DFT results

Within DFT-r2SCAN, La<sub>2</sub>RhPt<sub>4</sub>Ga<sub>3</sub> (P-4m2) is found to have an absorption of a small sphere in water (400 to 700 nm) of 19 μm²/μm³ and an absorption of a small sphere in water (700 to 1350 nm) of 5.2 μm²/μm³. TiCu<sub>2</sub>Zn<sub>3</sub> (P4/mmm) was studied in DFT-r2SCAN, where its absorption of a small sphere in water (400 to 700 nm) equals 19 μm²/μm³ and its absorption of a small sphere in water (700 to 1350 nm) equals 4.9 μm²/μm³. Within DFT-r2SCAN, NbWB<sub>2</sub> (Amm2) is found to have an absorption of a small sphere in water (400 to 700 nm) of 15 μm²/μm³ and an absorption of a small sphere in water (700 to 1350 nm) of 4.8 μm²/μm³. Within DFT-r2SCAN, YRu6P4 (P-6m2) is found to have an absorption of a small sphere in water (400 to 700 nm) of 11 μm²/μm³ and an absorption of a small sphere in water (700 to 1350 nm) of 4.4 μm²/μm³. Within DFT-r2SCAN, Ti3NiO (Cmcm) is found to have an absorption of a small sphere in water (400 to 700 nm) of 14 μm²/μm³ and an absorption of a small sphere in water (700 to 1350 nm) of 4.3 μm²/μm³. ordered Rh<sub>2</sub>As<sub>0.5</sub>P<sub>0.5</sub> (P4/mmm) was studied in DFT-r2SCAN, where its absorption of a small sphere in water (400 to 700 nm) equals 19 μm²/μm³ and its absorption of a small sphere in water (700 to 1350 nm) equals 7.8 μm²/μm³. Within r2SCAN+rVV10, InHf4S8 (R-3m) is found to have an absorption of a small sphere in water (400 to 700 nm) of 5.6 μm²/μm³ and an absorption of a small sphere in water (700 to 1350 nm) of 3.0 μm²/μm³. Ca<sub>2</sub>Pt<sub>2</sub>InGa<sub>3</sub> (Cm) was studied in DFT-r2SCAN, where its absorption of a small sphere in water (400 to 700 nm) equals 19 μm²/μm³ and its absorption of a small sphere in water (700 to 1350 nm) equals 6.0 μm²/μm³. Within DFT-r2SCAN, Y2Pd3Pt3 (Pmmm) is found to have an absorption of a small sphere in water (400 to 700 nm) of 9.5 μm²/μm³ and an absorption of a small sphere in water (700 to 1350 nm) of 5.7 μm²/μm³. Within DFT-r2SCAN, Y<sub>3</sub>C<sub>5</sub> (P4/mmm) is found to have an absorption of a small sphere in water (400 to 700 nm) of 28 μm²/μm³ and an absorption of a small sphere in water (700 to 1350 nm) of 8.0 μm²/μm³. Within DFT-r2SCAN, ordered Mg<sub>0.5</sub>Zn<sub>0.5</sub>Pt<sub>3</sub> (P4/mmm) is found to have an absorption of a small sphere in water (400 to 700 nm) of 14 μm²/μm³ and an absorption of a small sphere in water (700 to 1350 nm) of 3.7 μm²/μm³. HgPd<sub>2</sub>PtO<sub>6</sub> (Cmmm) was studied in DFT-r2SCAN, where its absorption of a small sphere in water (400 to 700 nm) equals 18 μm²/μm³ and its absorption of a small sphere in water (700 to 1350 nm) equals 3.8 μm²/μm³. ScNi<sub>2</sub>Ga<sub>3</sub> (P6/mmm) was studied in DFT-r2SCAN, where its absorption of a small sphere in water (400 to 700 nm) equals 13 μm²/μm³ and its absorption of a small sphere in water (700 to 1350 nm) equals 8.7 μm²/μm³. Within DFT-r2SCAN, Sr4Pd2Ga3 (C2/m) is found to have an absorption of a small sphere in water (400 to 700 nm) of 35 μm²/μm³ and an absorption of a small sphere in water (700 to 1350 nm) of 5.5 μm²/μm³. Within r2SCAN+rVV10, Sb3As2 (R-3m) is found to have an absorption of a small sphere in water (400 to 700 nm) of 2.8 μm²/μm³ and an absorption of a small sphere in water (700 to 1350 nm) of 0.72 μm²/μm³. Within DFT-r2SCAN, Ti<sub>3</sub>MnRh<sub>2</sub>Ga<sub>3</sub> (P-62m) is found to have an absorption of a small sphere in water (400 to 700 nm) of 8.4 μm²/μm³ and an absorption of a small sphere in water (700 to 1350 nm) of 3.0 μm²/μm³. Ba<sub>2</sub>Au<sub>6</sub>SiBi (R-3m) was studied in DFT-r2SCAN, where its absorption of a small sphere in water (400 to 700 nm) equals 20 μm²/μm³ and its absorption of a small sphere in water (700 to 1350 nm) equals 5.2 μm²/μm³. La2MgNi4Ga3 (P-4m2) was studied in DFT-r2SCAN, where its absorption of a small sphere in water (400 to 700 nm) equals 21 μm²/μm³ and its absorption of a small sphere in water (700 to 1350 nm) equals 5.9 μm²/μm³. Cu2AgZn2Al2 (C2/m) was studied in DFT-r2SCAN, where its absorption of a small sphere in water (400 to 700 nm) equals 13 μm²/μm³ and its absorption of a small sphere in water (700 to 1350 nm) equals 2.6 μm²/μm³. Within DFT-r2SCAN, AgAu<sub>3</sub>Zn<sub>2</sub> (Cmmm) is found to have an absorption of a small sphere in water (400 to 700 nm) of 21 μm²/μm³ and an absorption of a small sphere in water (700 to 1350 nm) of 1.2 μm²/μm³. Within DFT-r2SCAN, CaGe<sub>2</sub> (P-3m1) is found to have an absorption of a small sphere in water (400 to 700 nm) of 7.5 μm²/μm³ and an absorption of a small sphere in water (700 to 1350 nm) of 1.6 μm²/μm³. Sc<sub>3</sub>SiC (P4/mbm) was studied in DFT-r2SCAN, where its absorption of a small sphere in water (400 to 700 nm) equals 12 μm²/μm³ and its absorption of a small sphere in water (700 to 1350 nm) equals 4.2 μm²/μm³. Within DFT-r2SCAN, Ta<sub>4</sub>Nb<sub>3</sub>Pd (P4/mmm) is found to have an absorption of a small sphere in water (400 to 700 nm) of 16 μm²/μm³ and an absorption of a small sphere in water (700 to 1350 nm) of 3.5 μm²/μm³. Within DFT-r2SCAN, Sc<sub>4</sub>PdZn<sub>2</sub>Al (R-3m) is found to have an absorption of a small sphere in water (400 to 700 nm) of 19 μm²/μm³ and an absorption of a small sphere in water (700 to 1350 nm) of 7.5 μm²/μm³.